Computed values

* ScGa2AlO6 (space group C2/c), evaluated at temperature T = 600 K: r2SCAN meta-GGA 50% thermal conductivity accumulation frequency 77 1/cm, 90% thermal conductivity accumulation frequency 238 1/cm
* Na2HgPb (space group F-43m): HSE06 with spin–orbit coupling intrinsic carrier concentration n_i at T = 300 K 3.5e+20 cm⁻³, intrinsic carrier concentration n_i at T = 600 K 3.7e+20 cm⁻³, intrinsic carrier concentration n_i at T = 900 K 4.2e+20 cm⁻³